DFT results

α-uranium trioxide (P3̄m1), (101̄0) surface, 13.0 Å film by HSE → surface energy 0.61 J m⁻²
Al₂O₆W (P3̄1m), (112̄0) surface, 7.2 Å film by DFT-LDA (remark: doubtful: it includes the strain energy of another functional's geometry) → surface energy 1.86 J m⁻²
As₈Pd₃Rh (R3̄), (0001) surface, 10.4 Å film by SevenNet-0 (machine-learned potential) (remark: doubtful: the cells may differ in a second way, such as a distortion that only some of them made, so their differences needn't come from the stated change) → surface energy 0.74 J m⁻²
AgSnY (P6₃mc), (101̄0) surface, 4.0 Å film by HSE (remark: doubtful: it includes the strain energy of another functional's geometry) → surface energy 1.17 J m⁻²
ZrGa2Al (I-4m2), (100) surface, 7.7 Å film by r2SCAN+SOC → surface energy 1.64 J m⁻²
Na₂S₃SeTa₂ (P3m1), (112̄0) surface, 5.1 Å film by GGA-PBEsol → surface energy 1.19 J m⁻²
Pt₂Ta (Pnma), (001) surface, 8.5 Å film by mBEEF (remark: doubtful: it includes the strain energy of another functional's geometry) → surface energy 2.08 J m⁻²
AsCuZn (F4̄3m), (110) surface, 10.1 Å film by r2SCAN+rVV10 → surface energy 1.04 J m⁻²
CrTa₅ (C2/m), (110) surface, 9.1 Å film by GGA-PBEsol → surface energy 2.95 J m⁻²
La2YSb2 (P4/mbm), (101) surface, 7.7 Å film by optPBE-vdW (remark: doubtful: it includes the strain energy of another functional's geometry) → surface energy 1.17 J m⁻²
Br₂CsFSn (P2₁/m), (010) surface, 8.7 Å film by HSE → surface energy 0.10 J m⁻²
SmCu2Sn2 (P4/nmm), (100) surface, 4.4 Å film by PET-OMat-S (machine-learned potential) → surface energy 0.82 J m⁻²